Calculated properties

An O atom (bonded to 1 In, 1 Ga and 1 Zn; 2.99 Å from the defect) at interstitial H (charge -1; as a hydroxyl; nearest metals In at 2.4 Å, Zn at 2.6 Å, In at 2.8 Å, In at 2.8 Å and In at 3.1 Å) in amorphous indium gallium zinc oxide with an atomic ratio of In:Ga:Zn = 4:1:1 was studied in LAK on r2SCAN geometries (remark: such values missed their lab check; a learned potential made the glass; metals trap two of the electrons, and in HSE06 such forms are almost never as stable as charge +1; includes a lasting rearrangement of the glass), where its ¹⁷O quadrupole coupling C_Q (eQV_zz/h) equals 3.71 MHz.

Within LAK on r2SCAN geometries, β-Ga2O3 (C2/m) with Zr on 1.67% of the Ga sites (6.3×10²⁰ cm⁻³) (periodic array of neutral dopants, site beside 6 O, at the undoped r2SCAN lattice, no spin-orbit coupling) (remark: not checked against measurements) is found to have a Fermi level position above the CBM (pristine host, same electron density, compensating jellium) of 0.820 eV.

Within r²SCAN, an O atom (bonded to 1 In, 1 Ga and 1 Zn; 3.26 Å from the defect) at an O vacancy (charge +2; the missing O was bonded to 2 In and 2 Ga; nearest metals In at 2.3 Å, Ga at 2.5 Å, In at 2.6 Å, Ga at 3.0 Å and Ga at 3.3 Å) in low-density amorphous InGaZnO4 (5.53 g/cm³) (remark: such values missed their lab check; a learned potential made the glass) is found to have a ¹⁷O quadrupole coupling C_Q (eQV_zz/h) of 5.38 MHz and a ηQ of 0.42.

Within r2SCAN-D4//ωB97X-D3(BJ), the gas-phase dissociative ionization e⁻ + SiMe3(NHSiMe3) → SiMe2(NHSiMe3)⁺ + CH3 + 2 e⁻ (remark: not checked against measurements) is found to have a thermodynamic threshold energy at 0 K of 9.11 eV.

the complexation equilibrium [Co(H2O)6]²⁺ + C5H10NO2S⁻ ⇌ [Co(C5H10NO2S)(H2O)3]⁺ + 3 H2O in water (ligand, in any protonation state: L-methioninate) was studied in PBE0-D3(BJ)/SMD//B3LYP-D4 with no outer waters (remark: the same calculation in ωB97M-V/SMD missed its lab check; the method's mean absolute error on like measurements is 8.8 log units), where its lg K for complex formation at 25 °C equals 17.8.

the gas-phase dissociative electron attachment e⁻ + Zr(OMe)4(OH2) → Zr(OMe)3(OH2)⁻ + OCH3 was studied in PBE0-D3(BJ)//ωB97X-D3(BJ) (remark: not checked against measurements), where its thermodynamic threshold energy at 0 K equals 4.43 eV.

Within ωB97M-V//ωB97X-D3(BJ), dissociative electron attachment to gas-phase GeHFCl2 yielding GeHCl2⁻ + F (remark: not checked against measurements) is found to have a thermodynamic threshold energy at 0 K of 2.20 eV.

Within PBE0-D3(BJ)//ωB97X-D3(BJ), the gas-phase electron-impact dissociative ionization SiF2Cl + e⁻ → Cl⁺ + SiF2 + 2e⁻ (remark: not checked against measurements) is found to have a thermodynamic threshold energy at 0 K of 15.77 eV.

Within transition-state theory on r2SCAN+rVV10, the reaction CHO2* + H2 → HCOOH + H* at a full inhibitor layer of HCOOH (bound by HCOOH → CHO2* + ½ H2; 7.6 per nm²) on Ru (0001), bare (1.57 nm² cell, gas at 10 Pa) (remark: this method missed its lab check on layers' densities and losses) is found to have a log10 of the net rate per site in s⁻¹ at 150 °C, ignoring competing reactions of -5.3, a log10 of the net rate per site in s⁻¹ at 250 °C, ignoring competing reactions of -3.3, a log10 of the net rate per site in s⁻¹ at 350 °C, ignoring competing reactions of -2.3 and a log10 of the net rate per site in s⁻¹ at 450 °C, ignoring competing reactions of -1.6.

Within RPBE//r2SCAN+rVV10, the reaction SiH3CH3(g) → SiH2CH3* + H* (dissociative adsorption) at two neighbouring rebonded atoms at a step's foot (bare Si and bare Si) on H-covered Si(001)-(2×1) with rebonded SB step edges, apart from the reacting sites (4.73 nm² cell) (remark: not checked against measurements) is found to have an E_ads of the unreacted molecule (negative = bound) of 0.11 eV and a reaction energy from separated reactants to product of -2.02 eV.

Within r2SCAN+rVV10//rev-vdW-DF2, Al(CH3)F2 adsorbate on Al3Ta(110), Al-terminated (remark: the same calculation in rev-vdW-DF2 missed its lab check) is found to have a ΔE_ads (negative for stable adsorption) of -2.37 eV and an energy of formation from Al(s), CH4(g), HF(g) and H2(g) of -4.40 eV.

A C atom (bonded to H and 2 C; C-C 1.37 to 1.41 Å) of intact adsorbed pyrrole on dried amorphous SiO2, with strained, exposed Si and 1.4 free OH per nm² (coverage 0.69 per nm²) was studied in PBEsol ΔSCF on r2SCAN+rVV10 geometries (remark: not checked against measurements; one small patch, and a learned potential made the glass; the surface is metastable, as it has a lower form), where its core-level C 1s binding-energy shift (relative to C bonded to H and 2 C in gaseous pyrrole) equals 1.41 eV.

Within ωB97M-V/SMD//B3LYP-D4 with no outer waters, the binding of Cl⁻ to [CrCl5(H2O)]²⁻ in water to give [CrCl6]³⁻ and H2O (remark: this method missed its lab check; the method's mean absolute error on like measurements is 8.1 log units) is found to have a lg K for complex formation at 25 °C of -4.3 and a standard reaction Gibbs energy at 25 °C of 24.3 kJ/mol.

the gas-phase ligand-exchange pathway from Rh(CH2CHCH2)3 + SiH3N(CH3)2 to Rh(CH2CHCH2)2(N(CH3)2) + SiH3CH2CHCH2 was studied in PW6B95-D3(BJ)//ωB97X-D3(BJ) (remark: not checked against measurements), where its molar reaction enthalpy ΔrH at T = 298 K equals 122.5 kJ/mol.

A chromium substitutional on gallium (Cr_Ga) in cubic GaAs (net spin 3 μB at charge 0 and 4 μB at charge -1) was studied in DD-r2SCAN, where its charge-state transition level (0/-) referenced to the VBM equals 0.75 eV and its charge-state transition level (0/-) under the CBM equals 0.60 eV. In experiments on GaAs (F-43m), the defect level below the conduction band is 0.8 eV (for Cr, deep acceptor, Hall effect and luminescence). In experiments on GaAs (zincblende, F-43m), the defect level above the valence band is 0.79 eV (for Cr, acceptor).

gas-phase GaFI2 fragmenting into GaI2 and atomic fluorine was studied in r2SCAN-D4//ωB97X-D3(BJ) (remark: not checked against measurements), where its BDE at 0 K equals 4.98 eV.

A surface Al atom (bonded to 5 O; 0.7 Å below the adsorbate-free surface's top heavy atom) beside intact adsorbed MgCp2 on bare α-Al2O3(0001) (coverage 0.73 per nm²) was studied in r2SCAN+rVV10 (remark: partly dissociated, with a bond stretched by over 18%), where its smallest bond length d(Al–O) equals 1.72 Å and its Al-O bond length (max) equals 2.16 Å.

Within rev-vdW-DF2, NH on the Si-terminated (021) facet of TiSi2 in the C49 structure (axis convention a < c < b) (remark: this method missed its lab check) is found to have a formation energy with NH3(g) and H2(g) as reference states of -0.88 eV.

Within TASK, near-interfacial V_O in an amorphous HfO2/In2O3 bilayer, both layers amorphous (5.4 Å into the amorphous HfO2 from interface 1) (remark: one site in one model; one charge is only metastable; the same calculation in HSE06 missed its lab check) is found to have a (+1/0) charge transition level above the VBM of amorphous In2O3 of 2.95 eV.

SiBr3I(ads) → SiBr3(ads) + I(ads) on Si-terminated tetragonal MoSi2(112) was studied in RPBE//rev-vdW-DF2 (remark: not checked against measurements; an adsorbate has partly split), where its reaction energy for separately adsorbed reactants and products equals -1.52 eV.

Within B2GP-PLYP-D3(BJ)//ωB97X-D3(BJ), the gas-phase electron-impact dissociative ionization B(NCO)3 + e⁻ → NCO⁺ + B(NCO)2 + 2e⁻ (remark: not checked against measurements) is found to have a thermodynamic threshold energy at 0 K of 17.43 eV.

An O atom (bonded to 1 In and 3 Zn; 3.38 Å from the defect) at an O vacancy (charge +2; the missing O was bonded to 1 In, 1 Ga and 2 Zn; nearest metals Zn at 2.0 Å, Ga at 2.1 Å, In at 2.3 Å, Zn at 2.8 Å and Zn at 3.0 Å) in amorphous In-Ga-Zn oxide (In:Ga:Zn = 5:1:6) was studied in r²SCAN (remark: not checked against measurements; a learned potential made the glass; without the cell's charged background, about 0.2 eV higher per unit of positive charge; with the core hole its sign may differ), where its initial-state O 1s core-level binding energy shift relative to the O average in the defect-free film equals 0.22 eV and its initial-state chemical shift of the O 1s XPS binding energy from the same atom's defect-free value equals 0.18 eV.

Within LAK on r2SCAN geometries, an O atom (bonded to 2 In and 2 Ga at 1.86 to 2.23 Å) in amorphous indium gallium zinc oxide with an atomic ratio of In:Ga:Zn = 2:2:1 (defect-free, quenched sample 7) (remark: such values missed their lab check; a learned potential made the glass) is found to have a ¹⁷O quadrupole coupling C_Q (eQV_zz/h) of -2.26 MHz.

the reaction Ti(N(CH3)2)3Cp(g) + Al(C2H5)3(g) → TiAl(s) + 7 C2H4(g) + 3 HCN(g) + 7/2 H2(g) was studied in rev-vdW-DF2 (remark: this method missed its lab check, putting depositions too far uphill), where its ZPE-uncorrected reaction energy (electronic energies only) equals 11.52 eV, its reaction Gibbs energy at 200 °C with all gaseous species at partial pressures of 1 bar equals 2.23 eV, its reaction Gibbs energy at 300 °C with all gaseous species at partial pressures of 1 bar equals 0.58 eV and its reaction Gibbs energy at 400 °C with all gaseous species at partial pressures of 1 bar equals -1.07 eV.

Within HISS, a regular O atom near the interface of amorphous HfO2 on amorphous InGaZnO4 (0.0 Å into the amorphous HfO2 from interface 1, total charge +1, reaction: O-H → H on another O, sought towards the channel's middle) (remark: one path at one site in one model; may include a change elsewhere in the stack; not checked against measurements) is found to have an ETS − EIS of 0.47 eV, a backward barrier of 0.37 eV and an energy change of the reaction (products minus reactants) of 0.10 eV.

Within optB88-vdW//rev-vdW-DF2, F/IrSi(011), Si-terminated, axes b < a < c (1.57 nm² cell) (remark: not checked against measurements; the surface itself rearranges; lies above a mixture of thinner and denser layers in rev-vdW-DF2; may be far too high, as forms that rebuild the surface were set aside) is found to have an average formation energy per adsorbed species at 10.2 per square nanometre, relative to F2 in the gas phase of -3.67 eV.

An O atom (bonded to 4 Zn; 3.42 Å from the defect) at interstitial H (charge +1; as a hydroxyl; nearest metals Zn at 2.5 Å, Zn at 2.5 Å, Zn at 2.6 Å, Zn at 2.7 Å and Ga at 3.2 Å) in amorphous indium gallium zinc oxide with an atomic ratio of In:Ga:Zn = 1:1:4 was studied in r²SCAN (remark: not checked against measurements; a learned potential made the glass; without the cell's charged background, about 0.2 eV higher per unit of positive charge; with the core hole its sign may differ), where its initial-state O 1s core-level binding energy shift relative to the O average in the defect-free film equals -0.42 eV and its initial-state chemical shift of the O 1s XPS binding energy from the same atom's defect-free value equals 0.04 eV.

Within HSE06 ΔSCF on r2SCAN+rVV10 geometries, a surface N atom (bonded to 2 H and Si, and to Hf of the adsorbate; 0.1 Å above the adsorbate-free surface's top heavy atom) beside the adsorbed product of the step N-Hf(NEtMe)3* + NH3 → N-Hf(NH2)(NEtMe)2* + HNEtMe (earlier: Hf(NEtMe)4 binds at N-H and loses NEtMe as HNEtMe) on β-Si3N4(0001) surface with 6.0 NH2 and 6.0 NH groups per nm² (coverage 0.67 per nm²) (remark: its lab check passed, but had no case like this; the product may have lower forms) is found to have an EB(N 1s) (adsorbate-free surface E_vac = 0, calibrated to one experimental line) of 402.66 eV and a nitrogen 1s core-electron binding energy shift (ΔCEBE) from the same level in the substrate of 2.22 eV.

the reactant complex of the gas-phase reaction Hf(CH3O)3Cp + cyclo[OSiH2OSiH2OSiH2] → Hf(OSiH2OSiH2OSiH2(cyclo[CHCHCHCHCH]))(CH3O)3 (singlet; second reactant: a molecular model of a siloxane ring of three Si; surface modeled: silica) was studied in ωB97X-D3(BJ), where its Hf-C bond length (bond that breaks during the reaction) equals 2.50 Å, its hafnium-carbon bond order from Mayer analysis for the bond that the reaction breaks equals 1.75, its Si-O bond length (bond that breaks during the reaction) equals 1.71 Å, its silicon-oxygen bond order from Mayer analysis for the bond that the reaction breaks equals 0.86, its Hf–O distance (bond formed in the reaction) equals 2.23 Å and its Mayer bond order of the Hf–O bond formed in the reaction equals 0.35.

Within transition-state theory on r2SCAN+rVV10, the reaction SiH4(g) → SiH3* + H* (dissociative adsorption; SiH3 goes to the Ge atom and H to the Si atom) at neighbouring atoms of two dimers in one row (bare Si and bare Ge) on clean Si(001)-2×1 (2.36 nm² cell) (remark: this method missed its lab check on barriers; a state with two lone dangling bonds may have a lower, spin-polarized form) is found to have a log10 r (r in s⁻¹ per free site), from the gas phase at 1 Torr and 400 °C of 1.9, a log10 r (r in s⁻¹ per free site), from the gas phase at 1 Torr and 600 °C of 2.2, a log10 r (r in s⁻¹ per free site), from the gas phase at 1 Torr and 800 °C of 2.4, a log10 r (r in s⁻¹ per free site), from the gas phase at 1 Torr and 1000 °C of 2.6, a log10 of the rate coefficient in s⁻¹ for crossing the barrier out of the adsorbed state at 400 °C of 8.8 and a log10 of the rate coefficient in s⁻¹ for crossing the barrier out of the adsorbed state at 600 °C of 9.6.

Within scalar-relativistic r2SCAN, an isolated pair of neutral Cr and Hg atoms (lowest electronic state found, the interaction energy over the bare nuclei's repulsion) (remark: not checked against measurements) is found to have a φ(r = 0.7 Å) of 0.0191, a φ(r = 0.8 Å) of 0.0128, a φ(r = 0.9 Å) of 0.00882, a φ(r = 1 Å) of 0.00621, a φ(r = 1.1 Å) of 0.00446 and a φ(r = 1.2 Å) of 0.00326.

Within rev-vdW-DF2 on r2SCAN+rVV10 geometries, one triplet O2 molecule in amorphous SiO2 with one OH group per six Si atoms (Si36O75H6 model) (at one cell's lowest site, centred 3.07 Å from the nearest atom of the undisturbed glass, closest contact O to H 2.84 Å) (remark: not checked against measurements; the glass is a bond-switching model; the search can miss sites where the gas takes an electron or reacts) is found to have an E_sol (vs. free gas, < 0 if bound) of -0.24 eV.